Pb$_3$SnSeTe$_3$ [P4/mmm, tetragonal], substitutional antimony impurity at the lead site (next to 1 Se and 5 Te), site fraction 1/12 | PBEsol (remark: doubtful: it includes the strain energy of another functional's geometry) | substitutional energy 0.86 eV
Na$_4$HgP$_2$ [R$\bar{3}$m, rhombohedral], substitutional germanium impurity at the phosphorus site, site fraction 1/8 | r²SCAN | substitutional energy 1.74 eV
Sn2SiGe3 [P3m1], Al substituting for Sn (next to 4 Sn), 1 in 12 | r²SCAN | substitutional energy -0.38 eV
Ta$_3$AlC$_2$ MAX phase, substitutional oxygen impurity at the carbon site, site fraction 1/16 | MACE-MPA-0 (machine-learned potential) | substitutional energy -1.11 eV
Hg$_2$STe [R3m, rhombohedral], substitutional antimony impurity at the sulfur site, site fraction 1/7 | r²SCAN | substitutional energy 0.68 eV
Al$_2$Se$_3$ [R3, rhombohedral], substitutional phosphorus impurity at the selenium site (site 2 of 4), site fraction 1/24 | RPBE (remark: doubtful: it includes the strain energy of another functional's geometry) | substitutional energy 0.75 eV
beta-Si3N4 [P63/m], C substituting for N (site 1 of 2), 1 in 16 | r2SCAN+D4 (remark: doubtful: it includes the strain energy of another functional's geometry) | substitutional energy 3.68 eV
Zn$_3$Al$_5$ [P2/m, monoclinic], substitutional magnesium impurity at the zinc site (next to 8 Al and 4 Zn), site fraction 1/12 | PBEsol (remark: doubtful) | substitutional energy -0.04 eV
AgGaSeS [P$\bar{4}$, tetragonal], substitutional zinc impurity at the gallium site (next to 4 S), site fraction 1/8 | SevenNet-l3i5+D3(BJ) (machine-learned potential) | substitutional energy 0.51 eV
L10 NiPt [P4/mmm, tetragonal], substitutional palladium impurity at the platinum site, site fraction 1/16 | r²SCAN (remark: doubtful: it includes the strain energy of another functional's geometry) | substitutional energy 0.30 eV
Al$_2$PAs [R3m, rhombohedral], substitutional tellurium impurity at the arsenic site, site fraction 1/7 | LAK (remark: doubtful: it includes the strain energy of another functional's geometry) | substitutional energy 1.87 eV
SnGeTe2 [Cm], In substituting for Sn, 1 in 9 | r²SCAN (remark: doubtful: the cells may differ in a second way, such as a distortion that only some of them made, so their differences needn't come from the stated change) | substitutional energy -0.09 eV
4H-SiC, substitutional phosphorus impurity at the carbon site (site 2 of 2), -1% biaxial strain in the (0001) plane, 1/16 doping | r²SCAN (remark: doubtful: it includes the strain energy of another functional's geometry) | substitutional energy 3.51 eV
AgPAsI [Pmm2, orthorhombic], substitutional sulfur impurity at the arsenic site, site fraction 1/8 | PET-OMAD-S (machine-learned potential) | substitutional energy -0.59 eV
NbSiC2 [P3m1], N substituting for C (next to 3 Si), 1 in 16 | PBE | substitutional energy -1.22 eV
ZnSnO$_3$ [R32, rhombohedral], substitutional aluminum impurity at the tin site, site fraction 1/8 | PBE (remark: doubtful) | substitutional energy -1.50 eV